Simulation summary

strained cells' levels (r2SCAN, without spin-orbit coupling) predicts that In3AlP4 (I-42m) (temperature: 900, bands: hse06, carriers: electrons, doping: 19) has a conduction-band deformation potential of 6.3 eV.
r2SCAN predicts that Hf2ZnN (P63/mmc) has a cell volume per atom of 15.5 A^3/atom.
r2SCAN predicts that YFe4Al8 (I4/mmm) has a cell volume per atom of 14.6 A^3/atom.
r2SCAN predicts that La2CoMnO6 (C2/m) has a computed band gap of 0.58 eV.
Boltzmann equation in r2SCAN+rVV10 predicts that MgZn4Te5 (P3m1) has a κL,max/κL,min at 300 K (r2SCAN, BTE) of 1.65, a κ_lat along the lowest-conductivity axis (T = 300 K, BTE, r²SCAN) of 7.53 W/m·K, a mean phonon Γ/ω at 300 K (r2SCAN BTE) of 1.03 % and a mean κ_lat at T = 300 K obtained by solving the phonon Boltzmann equation with r2SCAN force constants of 10.79 W/m·K.
HSE06 predicts that YCu2ScTe4 (P2/m) has a total magnetic moment per atom of 0.00 Bohr magnetons per atom.
r2SCAN predicts that Th5Pd2 (C2/c) has a r2SCAN electron-phonon resistivity at 300 K in the lowest-resistivity direction of 138.78 uOhm cm.
r2SCAN gives Ga2SiTe (I-42d) (temperature: 300, carriers: electrons, doping: 19) an n-type power factor anisotropy at 300 K (AMSET, best-axis peak over worst-axis value at the same doping) of 1.2, a peak dimensionless figure of merit for electron carriers at 300 K with an assumed phonon thermal conductivity κph of 0.95, a conduction-band deformation potential of 2.4 eV and a high-frequency dielectric constant used as input to AMSET of 12.2.
HSE06, on the structure from r2SCAN+U+rVV10 predicts that LuWO4 (P2/c) has a high-frequency dielectric constant ε∞ of 4.62.
r2SCAN, from the Fermi surface gives TiV3 (P4/nmm) a mean plasma energy ħω_p of 3.52 eV.
HSE06 gives cotunnite-type CaH2 (Pnma) a computed smallest direct gap of 4.88 eV.
r2SCAN predicts that SmAgAs2 (Pnma) has a ρ_calc of 7.94 g/cc, an energy relative to the most stable decomposition products of 4 meV per atom and a DOS(EF) of 0.12 per eV per atom.
r2SCAN gives V2ZnC (P63/mmc) a formation energy from the elements of -0.41 eV/atom.
BSE on r2SCAN gives LiSr3SbO6 (R-3c) an O K-edge XLD of 0.372 Mb and a BSE core-exciton binding energy of the first O K-edge peak of 1.3 eV.
PBEsol gives ZrCo2Si2 (I4/mmm) a pressure coefficient of the highest zone-center phonon frequency of 5.00 cm⁻¹ per GPa, a Gruneisen parameter of the highest-frequency Gamma-point phonon of 1.94, a pressure-induced shift rate of the highest-frequency Raman peak of 5.00 cm⁻¹ per GPa, a smallest zone-centre mode Grüneisen parameter γi (ω > 50 cm⁻¹) of 1.21, a bulk modulus under hydrostatic pressure of 200 GPa and a maximum zone-center phonon frequency without the nonanalytic correction of 514 1/cm.
a calculation of effective masses (r2SCAN on HSE06's structure, without spin-orbit coupling) gives Cd8Te7S (F-43m) a m*_DOS,e of 0.11 mₑ, a hole DOS mass of 1.81 mₑ, an average effective mass of holes of 0.64 mₑ, a minimum interband spacing to the next-higher band over near-edge electron states of 1.14 eV, a smallest principal value of the conduction-band effective mass tensor of 0.12 mₑ and an effective electron mass mn* in the direction of largest mass of 0.12 mₑ.
r2SCAN+rVV10 predicts that Tb5GeTe4 (I4/m) has a ρ_calc of 8.03 g/cc, an energy relative to the most stable decomposition products of 14 meV per atom and a DOS(EF) of 0.44 per eV per atom.
Boltzmann equation in the hybrid HSE06, with Mg's mass set to 195 gives MgPt3O6 (Cmmm) (temperature: 300, mass of: Mg, mass: 195.0) a direction-averaged lattice thermal conductivity κ_lat at 300 K from the HSE06 phonon BTE with one element's atomic mass altered of 19.91 W/m·K, a largest principal value of the HSE06 BTE lattice thermal conductivity tensor at 300 K after mass substitution on one element of 28.92 W/m·K, a lowest directional κL at 300 K from the HSE06 phonon Boltzmann transport equation with one element's mass modified of 13.23 W/m·K, a HSE06 BTE anisotropy factor of κ_lat (max/min over directions) at T = 300 K with the mass of one atomic species changed of 2.19, an average isotopically pure lattice thermal conductivity at 300 K (BTE, HSE06, atomic mass of one element changed) of 20.67 W/m·K and an average fractional linewidth Γ/ω at T = 300 K from the HSE06 phonon BTE with a fictitious mass for one atomic species of 0.94 %.
r2SCAN gives the (100) surface of Sb3S4Cl (C2/m) an IP of 6.51 eV.
the Boltzmann equation for a metal (r2SCAN, scaled by Ziman's formula, with PBEsol's spin-orbit correction) predicts that TaFeP (Pnma) has a phonon contribution to the resistivity at 77 K from Ziman's formula with the r2SCAN functional and any spin-orbit coupling (SOC) correction of 5.51 uOhm cm.
r2SCAN gives CsSb2F7 (C2/c) (gap: HSE06, wavelength: 589, thickness: 500) a computed EP at the smallest direct gap of 0.00 eV.
G0W0 from r2SCAN, with r2SCAN's spin-orbit correction gives Ag2In2TeS3 (C2) (wavelength: 940, thickness: 600, diameter: 5, bias: 1.2, gap: G0W0, bands: hse06) a computed photodiode band gap of 1.33 eV.
r2SCAN predicts that ScTi2N2 (C2/m) has a shear modulus G of 115 GPa and a modulus of elasticity of 288 GPa.
r2SCAN predicts that the (11-1) surface of Ca5Cu2 (C2/c) has a γ_surf of 0.62 J m⁻².
r2SCAN+rVV10 gives monoclinic ZrO2 a shear modulus G of 93 GPa and a modulus of elasticity of 237 GPa. When it is measured, the shear modulus is 97 GPa (monoclinic, polycrystal, extrapolated to zero porosity) and the Young's modulus is 240 GPa (monoclinic, ceramic).
r2SCAN gives Ho6PuO12 (R-3) a ρ_calc of 9.10 g/cc and an energy relative to the most stable decomposition products of -26 meV per atom.
a learned potential, Reuss's bound at 300 K, on a structure that the potential relaxed and DFT didn't predicts that Ni2Mn3O8 (C2/m) has a KR (300 K, MLIP) of 138.4 GPa.
r2SCAN+rVV10 predicts that the (10-2) surface of SbAs3Te6 (P21/m) has an IP of 4.81 eV.
r2SCAN predicts that the (112) surface of Ta3Nb7 (C2/m) has a γ_surf of 2.32 J m⁻².
strained cells' levels (r2SCAN, without spin-orbit coupling) predicts that LiCuIn2Te4 (I-4) has a deformation potential constant for holes of 1.2 eV.
Meep, on r2SCAN gives Mn2FeAl3 (C2/m) an extinction ratio of the wire grid at 248 nm of 32.7 dB and a wire-grid polarizer transmittance at 248 nm of 45 %.
anisotropic Eliashberg theory in r2SCAN predicts that La2Al7 (P-3m1) has a superconducting transition temperature from anisotropic Eliashberg theory in r2SCAN, including any correction for spin-orbit coupling of 0.3 K.